Relaxed structures from a DFT study of these cases:
- an N vacancy with added O near the interface of Si3N4 on Si(001)
- an N vacancy near the interface of Si3N4 on Si(001)

They can include metastable forms and reference structures, such as a clean host or a free molecule. Learned potentials proposed many of the starting structures, and made any amorphous part.

A periodic cell (H18N71OSi163, charge -1), relaxed in HSE06:
253
Lattice="11.5491 0 0 0 11.5491 0 0.5542 0.4135 28.1478" pbc="T T T"
N 6.849 3.527 0.022
Si 6.539 8.94 0.002
N 11.392 4.987 0.083
N 6.53 10.628 0.101
H 0.06 5.967 0.209
N 4.023 3.945 0.457
N 4.14 0.214 0.551
Si 9.695 0.444 0.786
Si 9.704 8.467 0.939
Si 9.911 4.532 0.963
Si 2.469 3.455 1.125
Si 5.627 3.801 1.2
Si 2.532 11.518 1.212
Si 2.814 7.721 1.347
Si 5.627 11.405 1.39
Si 5.208 7.832 1.544
Si 9.953 2.353 2.211
Si 2.12 5.656 2.346
Si 9.765 6.377 2.355
Si 5.88 5.805 2.505
Si 9.628 10.193 2.473
Si 5.976 1.912 2.562
Si 2.164 9.644 2.577
Si 2.259 1.802 2.692
Si 5.713 9.679 2.921
Si 8.022 2.156 3.721
Si 0.177 6.053 3.697
Si 0.193 2.144 3.783
Si 7.872 6.048 3.768
Si 0.097 9.881 3.766
Si 3.964 5.772 3.89
Si 7.823 9.847 3.95
Si 4.138 1.93 4.051
Si 3.842 9.74 4.221
Si 0.179 4.106 5.111
Si 7.926 4.076 5.118
Si 0.167 7.924 5.143
Si 0.163 0.223 5.196
Si 7.892 0.267 5.23
Si 7.853 7.885 5.244
Si 4.047 3.927 5.306
Si 3.954 7.704 5.323
Si 4.007 0.126 5.5
Si 9.827 4.058 6.523
Si 9.81 0.181 6.609
Si 2.061 4.033 6.568
Si 6.021 4.032 6.572
Si 2.023 7.849 6.619
Si 5.936 7.844 6.615
Si 9.811 7.86 6.56
Si 2.013 0.205 6.695
Si 6.015 0.188 6.698
Si 9.816 2.152 7.929
Si 9.818 5.949 7.946
Si 5.983 2.149 7.998
Si 2.04 2.157 7.997
Si 2.058 5.935 7.969
Si 5.976 5.934 7.977
Si 2.071 9.77 7.985
Si 5.983 9.762 8.001
Si 9.814 9.77 7.963
Si 4.009 2.16 9.311
Si 7.918 2.153 9.338
Si 7.9 5.95 9.334
Si 4.012 5.962 9.302
Si 4.02 9.78 9.326
Si 11.69 2.157 9.367
Si 11.718 5.936 9.353
Si 7.906 9.748 9.371
Si 11.723 9.75 9.37
Si 4.016 0.194 10.618
Si 7.921 0.196 10.642
Si 11.724 0.182 10.647
Si 4.005 4.077 10.702
Si 7.901 4.067 10.743
Si 4.019 7.851 10.722
Si 11.728 4.068 10.764
Si 7.896 7.82 10.768
Si 11.738 7.821 10.767
Si 5.96 0.219 11.932
Si 2.103 0.218 11.99
Si 9.832 11.702 12.025
Si 2.121 4.089 12.128
Si 5.928 4.088 12.059
Si 9.82 4.078 12.129
Si 5.932 7.83 12.115
Si 9.822 7.788 12.15
Si 2.124 7.833 12.153
Si 5.913 2.119 13.316
Si 5.981 9.871 13.295
Si 2.155 2.117 13.396
Si 9.888 2.092 13.352
Si 9.809 9.772 13.391
Si 2.066 9.864 13.357
Si 2.145 5.934 13.644
Si 5.901 5.918 13.576
Si 9.841 5.916 13.643
Si 7.887 2.035 14.532
Si 4.046 10.004 14.587
Si 11.804 2.111 14.748
Si 7.863 9.752 14.701
Si 4.062 2.167 14.791
Si 11.711 9.805 14.764
Si 7.831 5.864 14.94
Si 4.052 5.919 15.133
Si 11.79 5.91 15.076
Si 7.885 11.746 15.935
Si 4.067 8.213 16.003
Si 4.035 0.257 16.136
Si 7.921 3.752 16.073
Si 11.679 11.75 16.087
Si 7.745 7.886 16.173
Si 11.789 7.989 16.279
Si 0.336 3.85 16.359
Si 4.081 3.776 16.55
H 9.605 9.867 17.054
Si 9.704 0.72 17.318
Si 9.831 3.188 17.313
Si 9.699 8.391 17.331
Si 2.293 8.624 17.445
Si 6.057 11.712 17.383
Si 5.858 8.548 17.473
Si 2.047 11.738 17.454
Si 6.216 3.217 17.629
Si 2.12 3.303 18.006
N 6.105 10.148 18.163
N 2.137 10.194 18.298
N 6.303 1.559 18.45
N 1.776 1.595 18.533
N 2.628 7.297 18.504
O 11.86 5.63 18.693
N 5.542 7.424 18.746
N 9.674 4.019 18.881
N 6.635 4.34 18.925
H 6.303 6.776 18.92
H 6.845 10.1 18.871
H 11.262 7.634 19.335
N 4.084 5.09 19.413
Si 4.076 6.8 19.393
Si 1.123 7.026 19.431
N 11.142 9.982 19.461
Si 9.964 11.233 19.455
Si 9.902 8.745 19.637
Si 8.159 4.09 19.678
Si 11.123 4.58 19.688
Si 1.255 10.083 19.827
Si 0.839 1.458 20.018
N 10.728 1.021 20.189
Si 6.412 1.699 20.209
H 10.106 1.817 20.241
Si 5.39 4.31 20.183
Si 2.535 4.625 20.165
N 8.8 10.156 20.171
N 0.553 3.209 20.434
N 1.561 8.59 20.492
N 7.793 2.648 20.632
N 5.095 2.708 20.676
N 1.743 6.109 20.707
N 1.575 11.535 20.815
N 9.241 7.817 20.995
H 6.129 8.693 21.015
H 3.918 9.986 20.993
N 8.327 5.091 21.08
N 4.085 7.13 21.162
N 10.845 5.177 21.302
Si 2.462 7.565 21.444
N 5.989 0.583 21.503
H 6.505 5.795 21.614
Si 8.341 9.267 21.584
N 5.778 5.098 21.675
Si 9.496 6.218 21.7
N 6.614 9.255 21.71
N 3.154 4.311 21.797
Si 11.26 3.59 21.936
N 3.987 10.397 21.92
Si 8.298 3.626 21.977
Si 4.883 1.811 22.138
Si 4.261 5.681 22.177
Si 2.644 11.47 22.207
N 9.812 2.836 22.319
Si 5.69 10.594 22.27
N 3.176 1.565 22.356
H 11.566 8.662 22.38
Si 2.521 3.096 22.819
H 11.019 11.542 22.788
N 2.364 8.028 23.041
N 11.267 7.954 23.038
N 0.818 3.039 23.105
N 8.94 9.565 23.234
N 9.21 6.461 23.428
N 8.014 3.808 23.689
N 8.226 0.962 23.84
N 5.432 2.048 23.805
Si 9.137 2.42 23.836
Si 9.783 8.109 23.813
N 2.071 10.828 23.773
N 10.876 11.533 23.795
N 4.193 5.929 23.896
Si 1.073 7.419 23.906
N 6.05 10.836 23.986
N 1.334 5.777 24.081
H 4.426 7.923 24.19
Si 2.648 9.225 24.214
Si 9.215 11.091 24.166
Si 6.586 0.895 24.423
N 3.036 3.511 24.383
H 0.58 5.268 24.528
Si 8.373 5.324 24.472
N 4.28 8.823 24.637
Si 2.805 5.198 24.729
Si 0.789 11.533 24.743
Si 12.002 2.751 24.758
N 7.012 6.266 24.897
N 10.299 2.521 25.011
Si 5.457 5.633 25.005
Si 4.444 2.788 25.056
Si 5.532 9.771 25.244
N 1.389 8.438 25.277
N 1.287 1.485 25.485
N 10.086 8.409 25.536
N 5.2 4.135 25.784
N 8.792 10.842 25.844
N 11.954 4.07 25.859
N 9.116 4.876 25.997
N 11.88 10.719 26.124
N 6.565 1.006 26.172
Si 10.314 3.711 26.207
Si 11.655 9.042 26.22
N 3.913 1.708 26.292
N 6.971 8.827 26.266
Si 8.806 9.228 26.334
Si 6.748 7.06 26.434
N 2.792 5.34 26.475
N 4.745 10.559 26.505
N 5.166 6.517 26.56
Si 2.292 1.705 26.903
H 4 10.033 26.937
Si 5.03 0.615 26.976
Si 7.984 11.933 27.017
Si 1.407 4.553 27.132
Si 4.415 5.062 27.058
H 10.265 3.233 27.592
Si 8.574 5.07 27.659
N 7.776 6.57 27.678
Si 11.98 11.069 27.8
N 9.011 1.316 27.903
N 2.058 3.169 27.914
H 8.37 7.305 28.049
N 8.824 8.995 28.045
N 11.587 9.249 27.996
N 2.016 11.882 27.976
H 7.739 2.973 28.118
H 2.982 8.317 28.067

A periodic cell (H18N71OSi163, charge -1), relaxed in HSE06:
253
Lattice="11.5491 0 0 0 11.5491 0 0.5542 0.4135 28.1478" pbc="T T T"
N 6.907 3.543 0.028
Si 6.589 8.946 0.005
N 11.447 5.009 0.124
N 6.576 10.633 0.115
H 0.133 5.981 0.28
N 4.072 3.948 0.479
N 4.178 0.221 0.568
Si 9.735 0.449 0.807
Si 9.739 8.485 0.948
Si 9.945 4.552 0.961
Si 2.514 3.457 1.136
Si 5.679 3.804 1.205
Si 2.566 11.522 1.215
Si 2.836 7.718 1.332
Si 5.662 11.402 1.401
Si 5.234 7.832 1.529
Si 9.975 2.367 2.211
Si 2.139 5.653 2.336
Si 9.779 6.388 2.355
Si 5.9 5.809 2.501
Si 9.645 10.2 2.486
Si 6.004 1.91 2.564
Si 2.176 9.639 2.562
Si 2.277 1.801 2.694
Si 5.723 9.668 2.921
Si 8.041 2.155 3.719
Si 0.188 6.043 3.688
Si 0.206 2.142 3.781
Si 7.885 6.047 3.762
Si 0.11 9.873 3.764
Si 3.973 5.765 3.876
Si 7.829 9.84 3.946
Si 4.153 1.926 4.045
Si 3.843 9.731 4.211
Si 0.174 4.1 5.107
Si 7.921 4.073 5.108
Si 0.161 7.911 5.133
Si 0.158 0.216 5.188
Si 7.886 0.263 5.218
Si 7.845 7.878 5.234
Si 4.037 3.921 5.294
Si 3.937 7.691 5.305
Si 3.995 0.118 5.485
Si 9.813 4.047 6.513
Si 9.797 7.846 6.546
Si 9.797 0.168 6.593
Si 2.05 4.02 6.562
Si 6.007 4.023 6.554
Si 2.008 7.83 6.607
Si 5.914 7.825 6.586
Si 2.001 0.194 6.684
Si 6 0.176 6.676
Si 9.782 2.137 7.913
Si 9.787 5.936 7.933
Si 9.778 9.755 7.942
Si 2.014 2.142 7.989
Si 5.952 2.137 7.971
Si 2.029 5.919 7.963
Si 5.942 5.922 7.954
Si 5.941 9.74 7.958
Si 2.037 9.753 7.965
Si 3.986 2.141 9.295
Si 7.874 2.133 9.315
Si 11.65 2.134 9.348
Si 3.984 5.943 9.289
Si 7.857 5.935 9.31
Si 11.677 5.916 9.34
Si 7.847 9.72 9.324
Si 11.681 9.729 9.343
Si 3.987 9.755 9.291
Si 3.974 0.16 10.582
Si 7.829 0.157 10.591
Si 11.659 11.704 10.622
Si 11.665 4.042 10.745
Si 3.969 4.056 10.687
Si 7.836 4.051 10.712
Si 3.977 7.837 10.699
Si 7.831 7.809 10.733
Si 11.68 7.806 10.745
Si 2.055 0.186 11.935
Si 5.892 0.181 11.926
Si 9.726 11.635 11.954
Si 9.739 4.047 12.098
Si 2.066 4.061 12.086
Si 5.88 4.067 12.062
Si 2.071 7.823 12.114
Si 5.881 7.817 12.1
Si 9.745 7.775 12.111
Si 9.706 2.015 13.251
Si 2.08 2.077 13.334
Si 5.81 2.086 13.306
Si 5.939 9.838 13.31
Si 2.019 9.851 13.32
Si 9.729 9.742 13.376
Si 2.081 5.916 13.58
Si 5.838 5.914 13.569
Si 9.728 5.906 13.589
Si 7.762 1.938 14.54
Si 11.64 1.973 14.541
Si 3.985 9.99 14.572
Si 7.814 9.7 14.745
Si 11.657 9.799 14.709
Si 3.946 2.17 14.783
Si 7.753 5.843 14.958
Si 11.693 5.92 14.954
Si 3.959 5.924 15.092
Si 7.712 3.69 16.035
Si 11.546 3.758 15.995
Si 4.008 8.2 15.991
Si 7.839 11.675 16.007
Si 11.593 11.739 16.046
Si 3.997 0.247 16.111
Si 11.762 7.984 16.203
Si 7.726 7.844 16.259
Si 3.873 3.829 16.529
Si 9.63 3.084 17.21
H 9.628 9.85 17.168
Si 9.675 0.645 17.393
Si 9.744 8.366 17.364
Si 2.223 8.648 17.417
Si 5.986 11.64 17.433
Si 1.99 11.793 17.374
Si 5.765 8.456 17.505
Si 6.023 3.167 17.637
Si 1.65 3.335 17.597
N 5.963 10.061 18.22
N 2.063 10.251 18.256
N 1.758 1.73 18.396
N 6.196 1.522 18.472
H 10.698 6.193 18.645
N 5.348 7.204 18.635
N 2.478 7.367 18.565
O 0.89 4.481 18.667
N 9.539 3.963 18.751
H 6.106 6.558 18.821
N 6.438 4.312 18.92
H 6.595 10.027 19.024
Si 10.911 4.891 19.305
Si 3.886 6.686 19.39
N 3.707 4.927 19.475
Si 8.031 4.104 19.613
Si 10.489 8.429 19.584
Si 1.12 7.452 19.685
N 11.18 10.036 19.656
Si 10.028 11.324 19.663
Si 1.331 10.23 19.863
Si 1.105 1.571 20.037
H 10.362 1.992 19.967
N 10.972 1.191 20.091
Si 6.397 1.683 20.239
Si 5.172 4.235 20.183
Si 2.268 4.683 20.538
N 8.758 10.724 20.538
N 7.755 2.696 20.606
N 1.746 8.811 20.643
N 5.031 2.644 20.717
N 1.212 3.173 20.733
N 1.654 6.297 20.821
N 1.766 11.64 20.789
N 9.418 7.897 20.909
N 8.342 5.14 20.988
N 10.893 5.108 21.047
H 4.007 10.066 21.004
N 4.105 7.104 21.154
H 6.525 5.691 21.444
H 6.202 8.467 21.372
Si 8.481 9.42 21.527
N 6.031 0.597 21.558
N 5.732 5.08 21.584
Si 9.559 6.249 21.588
Si 2.567 7.671 21.557
N 6.726 9.287 21.654
Si 11.402 3.587 21.843
Si 8.384 3.658 21.898
N 3.144 4.446 21.995
N 4.068 10.394 21.965
Si 4.92 1.799 22.216
N 9.909 2.888 22.237
Si 4.316 5.719 22.246
Si 5.79 10.589 22.279
Si 2.741 11.49 22.265
N 3.23 1.573 22.5
H 11.671 8.797 22.544
H 11.073 11.571 22.786
Si 2.521 3.11 22.886
N 11.369 7.991 23.077
N 0.824 3.139 23.192
N 2.47 8.033 23.153
N 9.297 6.464 23.341
N 9.022 9.557 23.252
N 8.096 3.838 23.608
N 8.293 0.985 23.827
N 5.508 2.079 23.849
Si 9.214 2.44 23.768
Si 9.852 8.119 23.802
N 2.117 10.829 23.803
N 10.931 11.567 23.792
N 4.281 5.964 23.954
Si 1.145 7.438 23.98
N 6.124 10.849 24.008
N 1.388 5.801 24.156
Si 9.269 11.1 24.152
H 4.474 7.922 24.291
Si 2.716 9.253 24.307
Si 6.661 0.915 24.436
Si 8.443 5.345 24.414
N 3.08 3.523 24.451
H 0.641 5.282 24.603
N 4.35 8.842 24.703
Si 12.021 2.783 24.807
Si 2.874 5.213 24.767
Si 0.827 11.556 24.76
N 7.087 6.289 24.882
N 10.319 2.549 24.998
Si 5.542 5.634 25.043
Si 4.496 2.8 25.091
N 1.455 8.462 25.349
Si 5.613 9.793 25.272
N 1.32 1.506 25.505
N 10.138 8.401 25.548
N 5.264 4.143 25.82
N 8.843 10.858 25.84
N 11.968 4.081 25.927
N 9.147 4.906 25.963
N 11.899 10.739 26.137
N 6.624 1.02 26.19
Si 10.317 3.724 26.205
Si 11.691 9.059 26.249
N 3.963 1.713 26.315
N 7.03 8.843 26.271
Si 8.862 9.243 26.328
Si 6.826 7.077 26.433
N 2.848 5.364 26.516
N 4.816 10.575 26.53
N 5.255 6.518 26.588
Si 2.338 1.721 26.913
Si 5.086 0.63 26.995
H 4.077 10.04 26.962
Si 8.037 11.938 27.027
Si 4.473 5.077 27.087
Si 1.453 4.574 27.166
H 10.188 3.22 27.574
Si 8.626 5.087 27.64
N 7.847 6.593 27.684
Si 12.018 11.088 27.813
N 9.055 1.314 27.924
N 2.106 3.179 27.929
H 8.457 7.321 28.04
N 8.874 9.015 28.043
N 11.629 9.27 28.019
N 2.055 11.893 27.978
H 7.791 2.988 28.113
H 3.005 8.311 28.052

A periodic cell (H18N72Si163), relaxed in r2SCAN:
253
Lattice="11.5491 0 0 0 11.5491 0 0.5542 0.4135 28.1478" pbc="T T T"
N 6.843 3.523 -0.001
N 11.387 5.026 0.047
Si 6.579 8.945 0.043
N 6.568 10.636 0.105
H 0.079 5.996 0.215
N 4.026 3.943 0.425
N 4.167 0.24 0.551
Si 9.714 0.459 0.79
Si 9.918 4.545 0.947
Si 9.723 8.46 0.97
Si 2.465 3.479 1.113
Si 5.626 3.801 1.188
Si 2.555 11.537 1.219
Si 2.817 7.737 1.319
Si 5.653 11.419 1.395
Si 5.215 7.834 1.538
Si 9.965 2.369 2.209
Si 2.123 5.675 2.333
Si 9.767 6.373 2.36
Si 5.882 5.804 2.499
Si 9.628 10.203 2.478
Si 5.988 1.925 2.563
Si 2.169 9.653 2.565
Si 2.265 1.824 2.682
Si 5.719 9.683 2.918
Si 8.031 2.166 3.719
Si 0.18 6.054 3.695
Si 0.201 2.149 3.78
Si 7.871 6.047 3.767
Si 0.101 9.886 3.762
Si 3.965 5.775 3.884
Si 4.141 1.936 4.044
Si 7.824 9.85 3.953
Si 3.843 9.739 4.214
Si 0.182 4.107 5.109
Si 7.928 4.078 5.12
Si 0.165 7.925 5.139
Si 0.164 0.226 5.192
Si 7.89 0.273 5.226
Si 7.851 7.885 5.242
Si 4.046 3.929 5.301
Si 3.952 7.705 5.322
Si 4.002 0.128 5.488
Si 9.828 4.056 6.521
Si 9.808 0.181 6.603
Si 2.062 4.029 6.567
Si 6.018 4.031 6.568
Si 2.019 7.846 6.616
Si 5.933 7.841 6.614
Si 9.809 7.858 6.557
Si 2.011 0.202 6.69
Si 6.008 0.19 6.687
Si 9.813 2.148 7.928
Si 9.814 5.945 7.944
Si 5.976 2.145 7.992
Si 2.037 2.151 7.994
Si 2.054 5.929 7.966
Si 5.969 5.929 7.973
Si 2.062 9.768 7.981
Si 5.973 9.766 7.991
Si 9.806 9.769 7.957
Si 7.91 2.144 9.332
Si 4.004 2.15 9.308
Si 7.892 5.939 9.329
Si 11.712 5.927 9.349
Si 4.006 5.952 9.3
Si 4.011 9.776 9.317
Si 11.687 2.147 9.366
Si 7.893 9.749 9.359
Si 11.713 9.747 9.366
Si 4.009 0.184 10.615
Si 7.917 0.19 10.641
Si 11.718 0.175 10.653
Si 3.995 4.063 10.698
Si 7.887 4.053 10.739
Si 4.005 7.845 10.71
Si 7.869 7.818 10.746
Si 11.718 4.057 10.763
Si 11.721 7.814 10.757
Si 5.954 0.198 11.928
Si 2.1 0.206 11.995
Si 9.825 11.706 12.033
Si 2.112 4.071 12.124
Si 5.913 4.062 12.06
Si 9.806 4.064 12.123
Si 2.109 7.822 12.139
Si 5.912 7.811 12.105
Si 9.788 7.795 12.118
Si 5.905 2.09 13.318
Si 5.981 9.845 13.288
Si 2.15 2.103 13.402
Si 9.883 2.092 13.375
Si 2.069 9.844 13.355
Si 9.802 9.763 13.381
Si 2.121 5.924 13.627
Si 5.862 5.896 13.57
Si 9.78 5.928 13.596
Si 7.871 2.013 14.546
Si 4.054 9.956 14.586
Si 7.863 9.732 14.697
Si 4.053 2.119 14.797
Si 11.81 2.109 14.773
Si 11.708 9.799 14.751
Si 7.787 5.843 14.928
Si 11.725 5.943 14.993
Si 4.012 5.882 15.139
Si 7.862 11.715 15.944
Si 4.125 8.171 16.016
Si 7.773 3.739 16.075
Si 4.011 11.749 16.135
Si 11.663 11.732 16.094
Si 7.764 7.858 16.167
Si 11.567 3.926 16.274
Si 11.837 7.972 16.252
Si 4 3.71 16.562
H 9.613 9.772 17.166
Si 9.675 0.688 17.329
Si 9.656 3.173 17.298
Si 9.741 8.28 17.316
Si 2.346 8.593 17.434
Si 6.025 11.696 17.382
Si 5.918 8.535 17.507
Si 2.025 11.645 17.46
Si 6.134 3.227 17.647
N 0.726 3.887 17.855
Si 2.217 3.071 18.19
N 6.085 10.146 18.205
N 2.1 10.121 18.333
N 6.232 1.551 18.45
N 1.798 1.393 18.614
N 2.825 7.425 18.608
N 9.788 4.058 18.846
N 6.698 4.324 18.936
H 6.433 6.746 18.915
N 5.705 7.454 18.86
H 6.86 10.115 18.882
H 11.655 7.462 19.009
N 4.194 5.13 19.422
Si 4.207 6.831 19.414
Si 9.925 11.136 19.443
Si 11.513 4.374 19.504
N 11.106 9.852 19.513
Si 8.267 4.062 19.643
Si 1.429 7.143 19.599
Si 9.813 8.667 19.617
N 1.373 5.495 19.774
Si 1.208 10.012 19.848
Si 2.702 4.424 20
Si 0.798 1.319 20.066
N 8.73 10.052 20.134
N 10.685 0.868 20.249
Si 6.416 1.684 20.189
Si 5.502 4.359 20.224
H 10.077 1.678 20.321
N 0.589 2.987 20.492
N 7.848 2.57 20.583
N 1.658 8.574 20.643
N 5.173 2.755 20.745
H 4.035 10.452 20.754
H 6.231 8.75 20.862
N 1.525 11.419 20.892
N 9.29 7.732 20.998
N 8.354 5.024 21.081
N 3.936 7.144 21.147
N 10.929 5.092 21.263
N 5.878 0.493 21.444
Si 3.034 8.478 21.636
Si 8.375 9.178 21.606
N 3.065 4.382 21.734
N 5.736 5.203 21.706
H 6.476 5.89 21.748
Si 9.591 6.101 21.669
N 6.627 9.161 21.711
N 3.904 10.18 21.74
Si 11.267 3.528 21.894
Si 8.337 3.551 21.951
Si 4.887 1.792 22.139
Si 4.166 5.716 22.172
N 3.173 1.542 22.297
N 9.832 2.751 22.311
H 11.58 8.711 22.348
Si 5.749 10.518 22.273
Si 2.581 11.466 22.262
Si 2.495 3.11 22.76
H 11.048 11.552 22.788
N 0.818 3.027 23.112
N 11.352 8.022 23.051
N 2.502 8.242 23.16
N 8.968 9.513 23.233
N 9.309 6.408 23.414
N 8.028 3.774 23.665
N 8.241 0.922 23.814
N 5.437 2.006 23.79
Si 9.155 2.392 23.837
Si 9.852 8.062 23.82
N 10.912 11.498 23.798
N 4.178 5.968 23.886
Si 1.182 7.499 23.863
N 2.155 10.873 23.871
N 1.416 5.845 23.962
N 6.057 10.799 23.969
H 0.576 5.315 24.133
Si 9.244 11.06 24.159
N 3.072 3.52 24.307
H 4.417 7.897 24.35
Si 6.608 0.878 24.415
Si 8.4 5.3 24.444
Si 2.698 9.291 24.472
Si 2.808 5.197 24.706
Si 12.006 2.769 24.757
N 7.04 6.274 24.844
N 4.338 8.823 24.762
Si 0.798 11.56 24.787
N 10.307 2.505 25.02
Si 4.453 2.792 25.026
Si 5.479 5.639 24.96
Si 5.612 9.764 25.309
N 1.428 8.416 25.354
N 1.288 1.512 25.508
N 10.12 8.387 25.548
N 5.223 4.138 25.737
N 11.964 4.122 25.807
N 8.818 10.827 25.837
N 9.109 4.855 25.984
N 11.903 10.71 26.147
N 6.593 1.005 26.156
Si 10.336 3.724 26.192
N 3.923 1.741 26.286
N 7.001 8.828 26.261
Si 11.67 9.027 26.268
Si 8.837 9.214 26.342
N 2.807 5.339 26.441
Si 6.774 7.054 26.403
N 5.192 6.515 26.523
N 4.773 10.603 26.505
Si 2.3 1.732 26.917
Si 5.046 0.659 26.979
Si 4.437 5.063 27.026
H 4.113 10.04 27.026
Si 8.017 11.935 27.012
Si 1.402 4.584 27.102
H 10.341 3.258 27.58
Si 8.579 5.061 27.648
N 7.795 6.568 27.649
Si 12.005 11.078 27.827
N 9.049 1.331 27.875
N 2.042 3.197 27.901
H 8.385 7.296 28.041
H 2.997 8.335 28.033
N 11.611 9.247 28.031
N 2.044 11.896 27.975
H 7.737 2.969 28.102
N 8.855 8.99 28.052
